DFT results

compound & case & method & remark & shortest Ti–Si bond length [Å] & longest Ti–Si bond length [Å] & titanium–nitrogen bond distance to the adsorbate [Å] \\
\hline
pristine C54 TiSi2(001) & surface Ti atom (bonded to 8 Si, and to N of the adsorbate; 0.1 Å above the adsorbate-free surface's top heavy atom) beside reacted ZrCp(NMe2)3 (split into C9H17N2Zr (on Si and Ti) and C2H6N (on Ti)), at a coverage of 0.64/nm² & r2SCAN+rVV10 & the thin slab distorts; the surface is metastable, as it has a lower form; other products may be lower & 2.64 & 2.87 & 2.16 \\